Calculated properties

Q: What does optB88-vdW//rev-vdW-DF2 give for the reaction Al(Me-amd)(CH3)* → Al(CH3)* + Me-amd* on Ru(10-15) (Me-amd: N,N'-dimethylacetamidinate) (remark: the same calculation in rev-vdW-DF2 missed its lab check; no saddle, as the path falls straight to the products)?
A: The energy of the highest point on the proposed path relative to the adsorbed reactant is 0.03 eV.

Q: What does ωB97X-D3(BJ) give for gaseous WOCl⁺ (triplet, cation of: chlorooxotungsten)?
A: The harmonic frequency ω_1 (of 3 modes, lowest first) is 209 cm^-1, the harmonic frequency ω_2 (of 3 modes, lowest first) is 474 cm^-1 and the harmonic frequency ω_3 (of 3 modes, lowest first) is 1148 cm^-1.

Q: What does r²SCAN give for an O atom (neighbours Ga at 1.80 Å (which has 3 O), Ga at 1.89 Å (4 O), Zn at 2.13 Å (4 O); 2.6 Å from the defect) at an O vacancy (charge +1; the missing O was bonded to 1 Ga and 3 Zn; nearest metals Ga at 1.8 Å, Zn at 1.9 Å, Zn at 2.1 Å, Zn at 2.6 Å and Ga at 3.1 Å) in amorphous 1:3:6 indium-gallium-zinc oxide (remark: not checked against measurements; a learned potential made the glass; this form is never the stable one in HSE06)?
A: The ¹⁷O Fermi contact term is -98.0 MHz, the principal ¹⁷O HFCC (smallest in magnitude) is -82.0 MHz, the principal ¹⁷O HFCC (middle in magnitude) is -82.0 MHz and the ¹⁷O HFC tensor principal value of greatest magnitude is -129 MHz.

Task: estimate the r2SCAN+rVV10 result for a slab model of the cubic HfO2 (111) surface (Fm-3m, free-standing, 2 cation layers) (bare) (remark: not checked against measurements; the k-mesh can miss a band edge).
Answer: VBM depth below the mean vacuum level of the two faces 7.26 eV, χ (mean of both faces) 2.21 eV and calculated Eg (counting any surface states) 5.0 eV

Q: What does r2SCAN+rVV10 give for SiH4 on the bare NiO(100) surface (coverage 0.73 per nm², intact) (remark: no Hubbard U)?
A: The shortest bond from adsorbate Si to surface Ni is 2.68 angstrom, the shortest bond from adsorbate H to surface Ni is 1.72 angstrom, the shortest bond from adsorbate Si to surface O is 1.70 angstrom and the largest Δr(Si–H) upon adsorption is 0.180 angstrom.

Task: estimate the r²SCAN result for an In atom (bonded to 6 O at 2.15 to 2.31 Å) in amorphous 2:1:3 indium-gallium-zinc oxide (defect-free, quenched sample 1) (remark: such values missed their lab check, which had only other elements; a learned potential made the glass; the sign means little, as η is near 1).
Answer: ¹¹⁵In NMR quadrupolar coupling parameter C_Q -104 MHz and quadrupolar asymmetry 0.95

Task: estimate the harmonic transition-state theory on rev-vdW-DF2 result for CHNH* → HCN* + H* on the Si-terminated C54-TiSi2(111) surface (remark: this method missed its lab check on barriers).
Answer: log10 k_fwd (s⁻¹) at 200 °C 2.3, log10 k_fwd (s⁻¹) at 300 °C 4.2, log10 k_fwd (s⁻¹) at 400 °C 5.6 and 300 °C reverse rate constant per site at unit coverages, log10(k/s⁻¹) 5.3

Task: estimate the HSE06 result for an O atom (bonded to 2 Ge at 1.76 Å with an angle of 143°; 1.7 Å into the Ge from the interface) in a stack of GeO2/Ge(001) (model 2) (remark: one small model of the interface).
Answer: ground-state IAO charge of O -0.82 e

Q: What does r²SCAN give for an In atom (bonded to 5 O; 3.71 Å from the defect) at an O vacancy holding one H (charge +1; as H on metal; the missing O was bonded to 1 Ga and 2 Zn; nearest metals Ga at 1.9 Å, Zn at 2.1 Å, Zn at 2.2 Å, Zn at 3.0 Å and Ga at 3.0 Å) in low-density non-crystalline InGaZnO4 (mass density 5.24 g/cm³) (remark: such values missed their lab check, which had only other elements; a learned potential made the glass; includes a lasting rearrangement of the glass)?
A: The ¹¹⁵In NMR quadrupolar coupling parameter C_Q is 140 MHz and the quadrupolar asymmetry is 0.67.

Task: estimate the PW6B95-D3(BJ)//ωB97X-D3(BJ) result for the gas-phase silylation Ti(CH3)Cl3 + SiH4 → Ti(SiH3)(CH3)Cl2 + HCl (remark: not checked against measurements).
Answer: activation enthalpy at 298 K relative to the separated reactants on the singlet surface 183.8 kJ mol⁻¹

Task: estimate the HSE06-D3(BJ)//r2SCAN+rVV10 result for the reaction SiH3* → SiH2* + H* (decomposition of an adsorbed fragment; the group's H moves to a surface C atom that is two bonds from its site) at two neighbouring atoms of a step's edge (C-SiH3 and bare C) on otherwise H-terminated 4H-SiC(0001) with bilayer steps (2.62 nm² cell) (remark: r2SCAN+rVV10 missed its lab check on barriers).
Answer: activation energy Ea 0.66 eV and activation energy for the back reaction 1.47 eV

Task: estimate the r2SCAN+rVV10 result for wurtzite GaN with Gd on 16.7% of the cation sites ((0001) film at +1% biaxial strain, one quasi-random Ga40Gd8N48 cell, single domain) (remark: not checked against measurements).
Answer: elastic stiffness coefficient c11 (Voigt notation) 273 GPa, elastic stiffness coefficient c12 (Voigt notation) 122 GPa, elastic stiffness coefficient c13 (Voigt notation) 108 GPa, elastic stiffness coefficient c33 (Voigt notation) 275 GPa and elastic stiffness coefficient c44 (Voigt notation) 77 GPa